(3 NH2 + 1 NH3) per 4 top Al atoms on AlN(0001), reaction N-H* + MoO2Br2 → N-MoOBr2(OH)*, 1.00 nm² periodic slab model by HSE06-D3(BJ)//r²SCAN+rVV10 (remark: r2SCAN+rVV10 missed its lab check on barriers; a lower path may exist; a proton moves first, over the path's highest saddle; the polar slab has an unscreened field) → transition-state energy of a proton's move on adsorption (relative to the separated reactants) -0.28 eV